- orthorhombic BiP (bismuth phosphide) (Cmc2_1): LDA E_form 0.1 eV per atom
- thorium brannerite (ThTi2O6), temperature: 300: Boltzmann equation in r2SCAN average lattice thermal conductivity at 300 K from the Boltzmann transport equation with r2SCAN 3.95 W/mK, minimum over directions of the r2SCAN lattice thermal conductivity (LTC) at 300 K 3.07 W/mK, ratio of the largest to the smallest principal lattice thermal conductivity at 300 K calculated with r2SCAN 1.7, mean relative phonon linewidth at 300 K (r2SCAN) 5.8 %, fractional contribution of intermode tunnelling to κph at T = 300 K from the phonon Boltzmann equation in r2SCAN 14 %